Computed values

| Formula | Space group | Theory | Volume-normalized absorption cross section of a small nanosphere in water (400–700 nm) [μm²/μm³] | Volume-normalized absorption cross section of a small nanosphere in water (700–1350 nm) [μm²/μm³] |
|---|---|---|---|---|
| orthorhombic Ir5 Pt1 V2 | Amm2 | r²SCAN | 5.6 | 2.5 |
| BaPtAs2 | Cmcm | r²SCAN | 21 | 7.0 |